HfZrZn (P6<sub>3</sub>/mmc) by DFT-HSE06 -> formation energy -0.04 eV per atom
Hf2WSSe5 (P3m1) by DFT-PBEsol (remark: doubtful: it includes the strain energy of another functional's geometry) -> formation energy -1.01 eV per atom
LaPtAsF (P4/nmm) by DFT-r2SCAN -> formation energy -2.15 eV per atom
SnInAsSe (P3m1) by rev-vdW-DF2 -> formation energy -0.26 eV per atom
BaCrSO (P2<sub>1</sub>/m) by DFT-PBEsol -> formation energy -1.66 eV per atom
AgInSeTe (I2<sub>1</sub>2<sub>1</sub>2<sub>1</sub>) by DFT-PBEsol -> formation energy -0.28 eV per atom
Ca<sub>2</sub>LaCu (P4mm) by DFT-PBEsol -> formation energy 0.00 eV per atom
silver aluminum oxide (AgAlO<sub>2</sub>) (P6<sub>3</sub>/mmc) by DFT-PBEsol -> formation energy -2.02 eV per atom
ordered MgS<sub>0.8</sub>Te<sub>0.2</sub> (R3m) by MACE-MPA-0 (machine-learned potential) -> formation energy -1.28 eV per atom
YScPt4Al2 (P-6m2) by DFT-r2SCAN -> formation energy -1.26 eV per atom
ordered Sc<sub>0.5</sub>In<sub>0.25</sub>Ga<sub>0.25</sub>N (Pm) by DFT-PBEsol -> formation energy -0.98 eV per atom
Pt6AuSb (Fm-3m) by SCAN+rVV10 -> formation energy -0.06 eV per atom
InNbO<sub>3</sub> (P4mm) by SevenNet-0 (machine-learned potential) -> formation energy -2.00 eV per atom
RaBi<sub>2</sub>O<sub>6</sub> (P-31m) by DFT-r2SCAN -> formation energy -1.47 eV per atom
SrCaBi4O8 (Cm) by LAK (remark: doubtful: it includes the strain energy of another functional's geometry) -> formation energy -1.88 eV per atom
Pb<sub>2</sub>MnO<sub>2</sub>Cl<sub>2</sub> (I4/mmm) by DFT (LDA) (remark: doubtful: it includes the strain energy of another functional's geometry) -> formation energy -1.43 eV per atom
InGa<sub>5</sub>Sb<sub>6</sub> (R3) by DFT-r2SCAN -> formation energy -0.21 eV per atom
NiCu<sub>3</sub>In<sub>2</sub> (P-3m1) by DFT-HSE06 -> formation energy -0.07 eV per atom
CaGa2O4 (Fd-3m) by RPA@r2SCAN -> formation energy -2.41 eV per atom
Ti<sub>2</sub>W<sub>3</sub>N<sub>5</sub> (P-6m2) by DFT (LDA) (remark: doubtful: it includes the strain energy of another functional's geometry) -> formation energy -1.50 eV per atom
ordered Hf<sub>0.5</sub>Ti<sub>0.5</sub>Li (P4mm) by DFT-r2SCAN -> formation energy 0.14 eV per atom
Hf<sub>2</sub>Pt<sub>2</sub>AlSb (I-42d) by r2SCAN+D3(BJ) -> formation energy -1.10 eV per atom
RbZnSb (P6<sub>3</sub>/mmc) by rVV10 (remark: doubtful: it includes the strain energy of another functional's geometry) -> formation energy -0.42 eV per atom
W3Rh2Pt (P3m1) by DFT-r2SCAN -> formation energy 0.03 eV per atom